Simulation summary

At the HSE level, RbAlSbH (space group No. 160) shows a calculated smallest valence-to-conduction band gap at the same k-point of 2.488 eV.
According to HSE, In6P5As (space group No. 5) has a calculated smallest valence-to-conduction band gap at the same k-point of 1.188 eV.
At the HSEsol+SOC level, the β-NaFeO2-type CdGeN2(010) surface (13.7 Å film) shows a calculated smallest valence-to-conduction band gap at the same k-point of 2.208 eV.
At the HLE16 level, MgPb3S2Se2 (space group R3m) shows a calculated smallest valence-to-conduction band gap at the same k-point of 1.585 eV.